First-principles data

monoclinic ordered Ba<sub>0.5</sub>Sr<sub>0.25</sub>Ca<sub>0.25</sub>Te (No. 10), p-type transport by HSE06+SOC -> maximum S²σ/τ at 300 K 5.5 ×10¹⁰ W/(m K² s), maximum S²σ/τ at 600 K 15 ×10¹⁰ W/(m K² s), maximum S²σ/τ at 900 K 26 ×10¹⁰ W/(m K² s)
orthorhombic SrNb<sub>2</sub>O<sub>6</sub> (No. 55), mobile electrons by HSE06+SOC -> maximum S²σ/τ at 300 K 5.7 ×10¹⁰ W/(m K² s), maximum S²σ/τ at 600 K 16 ×10¹⁰ W/(m K² s), maximum S²σ/τ at 900 K 24 ×10¹⁰ W/(m K² s)